The reaction O-Ni(C5H5)* + H2O + H2O → O-Ni(OH)* + CpH + H2O (co-reactant's ligand exchange; following O-H* + NiCp2 → O-Ni(C5H5)* + CpH; the grafted Ni is bonded to one O of the surface) on α-cristobalite SiO2(101) with 4.9 single silanols per nm² (1.63 nm² cell) was studied in rev-vdW-DF2//r2SCAN+rVV10 (remark: r2SCAN+rVV10 missed its lab check on barriers; a higher saddle may lie on the way; a spin crossing wasn't calculated; the path was followed in a higher electronic state), where its activation energy with respect to the adsorbed reactant equals 1.30 eV, its saddle-point energy relative to the separated reactants equals -0.18 eV, its reverse activation barrier measured from the adsorbed final state equals 0.64 eV and its ΔE‡_overall, largest rise from any state to a subsequent one, desorption step included equals 2.49 eV.